DFT results

tetragonal Co4S5 (#82), transition: Néel by PBE linear response → Curie-Weiss temperature from linear response -287 K